Computed values

Q: What does DFT (PBEsol) give for a neutral Ga vacancy (VGa) (site 2 of 2) in InGaAl₂N₄ (Cm) (32 atoms per supercell)?
A: The total spin magnetic moment of the cell is 3 Bohr magnetons and the maximum local spin moment is 0.495 Bohr magnetons.

Task: estimate the r2SCAN meta-GGA result for La₄CrWO₁₂ (Amm2) (remark: doubtful).
Answer: electron effective mass 2.67 m0

Q: What does PET-OMat-S (machine-learned potential) give for Na3BSeS2 (C2/c)?
A: The formation energy is -0.9 eV/atom.

Q: What does r2SCAN meta-GGA give for a C substitutional on B (CB) in MoAlB MAB phase (Cmcm) (1/10 substitution)?
A: The N(E) within ~0.4 eV of E_F is 0.222 states/eV per atom.

Task: estimate the rVV10 result for Ga₂AsI (Cm).
Answer: cell volume per atom 30 Å³ per atom

Q: What does DFT (PBEsol) give for a neutral O vacancy (VO) in ilmenite-type LN (40 atoms per supercell)?
A: The average displacement of first-nearest-neighbor atoms away from the defect site is 0.114 Å and the max. displacement of host atoms is 0.268 Å.

Task: estimate the DFT-LDA result for a (112̄0) slab of CrSi (chromium monosilicide) (P6₃/mmc) (slab thickness = 8.3 Å).
Answer: WF 5.0 eV
As measured, CrSi (P213) has a work function of 3.47 eV (298 K).

Q: What does RPBE give for the (11-20) surface of hcp Pt (P63/mmc) (8.3 Å film)?
A: The N(E) within ~0.2 eV of E_F is 2.155 states/eV per atom.

Task: estimate the PET-OMat-S (machine-learned potential) result for Ga₂AlAs₂Sb (Cm).
Answer: bulk modulus 56 GPa

Task: estimate the r2SCAN meta-GGA result for the (110) L10 MnGa surface (P4/mmm) (slab thickness = 7.7 Å) (remark: doubtful: it includes the strain energy of another functional's geometry).
Answer: surface energy σ 1.3 J m-2

Q: What does DFT (PBE) give for In₂Ga₃AlAsP₅ (P1)?
A: The theoretical density is 4.181 g/cm3, the avg. NN distance r_NN is 2.428 Å, the a-axis length is 5.690 Å, the b lattice parameter is 5.707 Å, the length of lattice vector c is 8.968 Å and the mean nearest-neighbour (NN) distance of arsenic for a coordination number of 4 is 2.512 Å.

Q: What does DFT (PBE) give for TaVN₂ (P6̄)?
A: The theoretical density is 10.37 g/cm3, the avg. NN distance r_NN is 2.045 Å, the a-axis length is 5.084 Å, the length of lattice vector c is 5.579 Å and the mean nearest-neighbour (NN) distance of vanadium for a coordination number of 6 is 2.079 Å.

Task: estimate the DFT (PBEsol) result for the (112̄0) anti-CdCl2-type cesium monoxide surface (slab thickness = 10.3 Å).
Answer: computed VBM–CBM gap 0.8 eV
Measurements on bulk Cs2O (R-3m) find a band gap of 2.0 eV.

Q: What does DFT (PBEsol) give for Ta₉Co₂S₆ (P6̄2m) (remark: doubtful: it includes the strain energy of another functional's geometry)?
A: The formation energy is -0.8 eV/atom.

Q: What does revPBE give for the (101̄0) MoGe surface (P6/mmm) (slab thickness = 10.9 Å) (remark: doubtful: it includes the strain energy of another functional's geometry)?
A: The surface energy σ is 1.6 J m-2.

Q: What does PET-MAD-S 1.6+D3(BJ) (machine-learned potential) give for YSc₂F₉ (P3̄m1)?
A: The cell volume per atom is 18 Å³ per atom.

Task: estimate the r²SCAN+rVV10 result for a neutral S vacancy (VS) (next to 3 Nb) in NbMoS₄ (P6̄m2) (24 atoms per supercell).
Answer: N(E) within ~0.4 eV of E_F 0.229 states/eV per atom

Q: What does PET-OMat-S (machine-learned potential) give for the (010) CoNiB₂ surface (Amm2) (slab thickness = 5.7 Å)?
A: The surface energy σ is 2.7 J m-2.

Q: What does MEAM (force field) give for the (110) surface of rock-salt TiN (Fm-3m) (8.9 Å film)?
A: The surface energy σ is 2.6 J m-2.

Task: estimate the SevenNet-0 (machine-learned potential) result for MoWO6 (P4mm).
Answer: cell volume per atom 15 Å³ per atom

Q: What does DFT (PBE) give for the (001) beta-gallia surface (C2/m) (slab thickness = 17.1 Å)?
A: The valence band maximum below the vacuum level is 6.8 eV.

Q: What does SevenNet-l3i5 (machine-learned potential) give for the (001) rock-salt nickel monoxide surface (slab thickness = 12.6 Å) (remark: not the ground state)?
A: The surface energy σ is 1.3 J m-2.

Q: What does HSE06 hybrid DFT give for the (11-20) surface of Al5P3N2 (R3m) (7.2 Å film)?
A: The valence band maximum below the vacuum level is 5.9 eV.

Task: estimate the r2SCAN meta-GGA result for a neutral C vacancy (VC) (site 4 of 4) in Si₅C₄Ge (Cm) (30 atoms per supercell).
Answer: N(E) within ~0.4 eV of E_F 0.042 states/eV per atom

Q: What does r2SCAN meta-GGA give for CdMg₂O₃ (R3)?
A: The theoretical density is 4.364 g/cm3, the avg. NN distance r_NN is 2.000 Å, the a-axis length is 5.839 Å, the length of lattice vector c is 16.16 Å and the mean nearest-neighbour (NN) distance of magnesium for a coordination number of 4 is 1.994 Å.

Task: estimate the DFT (PBE) result for a (010) thin film of TiGe₂ (titanium digermanide) (~11 Å thick, outermost Ge replaced by Al).
Answer: N(E) within ~0.2 eV of E_F 0.693 states/eV per atom

Task: estimate the DFT-LDA result for a sheet of ZrTe2 (P-3m1) (1 layer) (remark: doubtful: it includes the strain energy of another functional's geometry).
Answer: formation energy -0.9 eV/atom

Task: estimate the optB88-vdW result for neutral W on the Nb site (WNb) in NbWSi₄ (C2/m) (36 atoms per supercell).
Answer: N(E) within ~0.4 eV of E_F 0.259 states/eV per atom

Task: estimate the r2SCAN meta-GGA result for the (112̄0) Si₃C surface (P3m1) (slab thickness = 5.1 Å).
Answer: WF 5.3 eV

Task: estimate the DFT (PBEsol) result for Heusler Co₂FeGe.
Answer: ⟨v_F⟩ 2.504 10⁵ m/s and maximum local spin moment 2.749 Bohr magnetons

Task: estimate the r2SCAN meta-GGA result for a B substitutional on C (BC) in Hf₂CSi (Imm2) (1/8 substitution).
Answer: N(E) within ~0.4 eV of E_F 0.626 states/eV per atom

Task: estimate the r2SCAN meta-GGA result for a Cl substitutional on S (ClS) in ThSiS (I4/mmm) (1/10 substitution).
Answer: substitutional energy 0.6 eV